With r2SCAN, we obtain for Mn6SSe2Te3 (Pm, No. 6) (remark: not the ground state) a crystal density of 4.412 g cm⁻³, a ⟨dNN⟩ of 2.572 Å, a unit-cell edge length a of 7.464 Å, a unit-cell edge length b of 4.316 Å, a lattice parameter c of 10.54 Å and a lattice parameter β (conventional cell) of 90.50 °.